Calculated properties

r2SCAN meta-GGA predicts that HfNbTiO6 in Imm2, no. 44 has a DOS within ~0.2 eV of EF of 0.533 states/eV per atom, a spin polarization near the Fermi level of 100 % and a maximum local spin moment of 0.430 Bohr magnetons.

DFT-LDA gives hcp Ru in P63/mmc (at 2.5 GPa) a DOS within ~0.2 eV of EF of 0.771 states/eV per atom and an average Fermi velocity of 6.759 10⁵ m/s.

DFT (PBEsol) gives MnP-type PdSn (biaxial ε∥ = +0.5%, (010) plane) a DOS within ~0.2 eV of EF of 0.239 states/eV per atom, an elastic strain energy of 0.306 meV/atom and a mean biaxial stress (tension positive) of 0.381 GPa.

PBE+rVV10L gives B2 CuZr a DOS within ~0.2 eV of EF of 1.359 states/eV per atom and an average Fermi velocity of 2.985 10⁵ m/s.

DFT (PBEsol) predicts that Ga2Ta3 in P4/mbm, no. 127 (at the lattice parameters of Be2Ta3) has a DOS within ~0.2 eV of EF of 0.283 states/eV per atom.

DFT (PBE) gives Si2C3 in R3m, no. 160 a DOS within ~0.2 eV of EF of 0.099 states/eV per atom.

vdW-DF-cx predicts that SnSeTe in P-3m1, no. 164 has a DOS within ~0.2 eV of EF of 0.510 states/eV per atom.

DFT (PBE) predicts that Zr5TaC4 in P3m1, no. 156 has a DOS within ~0.2 eV of EF of 0.540 states/eV per atom.

r2SCAN meta-GGA predicts that LiZrIr2 in Fm-3m, no. 225 (2 GPa) has a DOS within ~0.2 eV of EF of 0.452 states/eV per atom and an average Fermi velocity of 7.465 10⁵ m/s.

WC predicts that B2 WMo in Pm-3m has a DOS within ~0.2 eV of EF of 0.516 states/eV per atom.

DFT (PBE) gives Ta2WN3 in P-6 (-2.25% uniaxial strain along [0001], other dimensions held) a DOS within ~0.2 eV of EF of 0.359 states/eV per atom, an elastic strain energy of 11.32 meV/atom and a tension-positive uniaxial stress of -14.40 GPa.

DFT (PBE) predicts that GdFeGa2 in Cmmm, no. 65 has a DOS within ~0.2 eV of EF of 0.808 states/eV per atom, a spin polarization near the Fermi level of -27.16 % and a maximum local spin moment of 6.774 Bohr magnetons.

DFT-LDA gives PtAl2 in P4/mmm a DOS within ~0.2 eV of EF of 0.417 states/eV per atom and an average Fermi velocity of 7.974 10⁵ m/s.

DFT (PBE) predicts that Hf3TiN4 in Pm-3m has a DOS within ~0.2 eV of EF of 0.385 states/eV per atom, a polycrystalline shear modulus in the Voigt-Reuss-Hill approximation of 166.4 GPa, a VRH-averaged elastic modulus E of 414.5 GPa, a c11 of 592.1 GPa, a c12 of 110.5 GPa and a c44 of 129.5 GPa.

DFT (PBEsol) predicts that RuMo2 in P-3m1, no. 164 has a DOS within ~0.2 eV of EF of 1.311 states/eV per atom and an average Fermi velocity of 4.026 10⁵ m/s.

DFT-LDA gives θ-TaN in P-6m2 a DOS within ~0.2 eV of EF of 0.040 states/eV per atom.

DFT-LDA predicts that PbSi4C2Ge3 in R3m, no. 160 (biaxial ε∥ = -2.4%, (0001) plane) has a DOS within ~0.2 eV of EF of 0.297 states/eV per atom.

DFT (PBEsol) gives ReRu in Pm-3m, no. 221 a DOS within ~0.2 eV of EF of 1.835 states/eV per atom, a spin polarization near the Fermi level of 5.29 %, a maximum local spin moment of 0.179 Bohr magnetons and a total-energy difference E − E_P-3m1 of 618.7 meV/atom.

PBE+rVV10L gives Hf2MoCN2 in P3m1 (-1% biaxial strain in the (0001) plane) a DOS within ~0.2 eV of EF of 0.343 states/eV per atom, an elastic strain energy of 3.263 meV/atom and a mean biaxial stress (tension positive) of -4.572 GPa.

DFT-LDA gives ZrAl in P4/mmm (+0.8% uniaxial strain along [001]) a DOS within ~0.2 eV of EF of 0.750 states/eV per atom, an average Fermi velocity of 4.952 10⁵ m/s, an elastic strain energy of 0.442 meV/atom and a tension-positive uniaxial stress of 0.897 GPa.

DFT (PBE) predicts that Lu2In3Al3 in Pmm2, no. 25 (remark: doubtful) has a DOS within ~0.2 eV of EF of 0.373 states/eV per atom.

DFT (PBEsol) gives TiTaRu2 in P4/mmm (+2% biaxial strain in the (110) plane) a DOS within ~0.2 eV of EF of 0.794 states/eV per atom, an average Fermi velocity of 3.590 10⁵ m/s, an elastic strain energy of 11.27 meV/atom and a mean biaxial stress (tension positive) of 6.475 GPa.

SCAN predicts that CSi7 in P3m1, no. 156 (1.5 GPa) has a DOS within ~0.2 eV of EF of 0.082 states/eV per atom.

DFT (PBE) predicts that TaTiCo6 in P-6m2 has a DOS within ~0.2 eV of EF of 1.080 states/eV per atom.

GFN1-xTB (tight binding) predicts that Ti2SeS in Imm2, no. 44 (biaxial ε∥ = -1.5%, (100) plane) has a DOS within ~0.2 eV of EF of 2.687 states/eV per atom, an average Fermi velocity of 0.528 10⁵ m/s, an elastic strain energy of 3.641 meV/atom and a mean biaxial stress (tension positive) of -2.434 GPa.

DFT (PBE) gives Hf2MnNi in P4/mmm, no. 123 (at the lattice parameters of Hf2RuNi) a DOS within ~0.2 eV of EF of 0.786 states/eV per atom and an average Fermi velocity of 3.353 10⁵ m/s.

DFT-LDA gives ZnCdO2 in P4/mmm, no. 123 (biaxial ε∥ = +3.6%, (100) plane) a DOS within ~0.2 eV of EF of 0.078 states/eV per atom, an elastic strain energy of 23.42 meV/atom and a mean biaxial stress (tension positive) of 9.142 GPa.

WC predicts that WMoO6 in P4/mmm, no. 123 (remark: doubtful) has a DOS within ~0.2 eV of EF of 0.098 states/eV per atom.

DFT (PBE) gives TiTaO4 in P-4m2, no. 115 a DOS within ~0.2 eV of EF of 0.701 states/eV per atom, a spin polarization near the Fermi level of 84.94 % and a maximum local spin moment of 0.699 Bohr magnetons.

optB88-vdW gives rock-salt TiN in Fm-3m (+1% uniaxial strain along [111]) a DOS within ~0.2 eV of EF of 0.435 states/eV per atom and an average Fermi velocity of 6.825 10⁵ m/s.

DFT (PBEsol) predicts that PtAgCuAl in Pmmm, no. 47 (biaxial ε∥ = -1%, (001) plane) has a DOS within ~0.2 eV of EF of 0.364 states/eV per atom, an average Fermi velocity of 7.125 10⁵ m/s and an elastic strain energy of 2.434 meV/atom.

DFT (PBEsol) gives Hf2N in P4_2/mnm, no. 136 (biaxial ε∥ = -1%, (001) plane) a DOS within ~0.2 eV of EF of 0.416 states/eV per atom, an elastic strain energy of 4.336 meV/atom and a mean biaxial stress (tension positive) of -4.642 GPa.